CSi3 (space group P3m1) by DFT-r2SCAN → lowest Γ-point phonon frequency excluding acoustic modes (imaginary reported as negative) 79.25 1/cm
CdNiC2O6 (space group R-3) by DFT-r2SCAN → lowest Γ-point phonon frequency excluding acoustic modes (imaginary reported as negative) 139.2 1/cm
AuCuK2Se2 (space group No. 12) by DFT-r2SCAN → lowest Γ-point phonon frequency excluding acoustic modes (imaginary reported as negative) 25.05 1/cm, average high-frequency dielectric constant 4.776, zero-frequency electronic refractive index (directional average) 2.185
B20 NiSi (space group No. 198) by WC → lowest Γ-point phonon frequency excluding acoustic modes (imaginary reported as negative) 122.6 1/cm
ZrZnCu4 (space group F-43m) by DFT-HSE06 → lowest Γ-point phonon frequency excluding acoustic modes (imaginary reported as negative) 97.82 1/cm
BiO2 (space group C2/c), -1.6% uniaxial strain along [100] by DFT-PBEsol → lowest Γ-point phonon frequency excluding acoustic modes (imaginary reported as negative) 53.65 1/cm
Ni2Cu3 (space group R-3m) by DFT-r2SCAN → lowest Γ-point phonon frequency excluding acoustic modes (imaginary reported as negative) 75.63 1/cm
GeO4Sr2 (space group No. 11), pressure: 2 GPa by DFT-PBEsol → lowest Γ-point phonon frequency excluding acoustic modes (imaginary reported as negative) -32.65 1/cm, average high-frequency dielectric constant 3.382, zero-frequency electronic refractive index (directional average) 1.839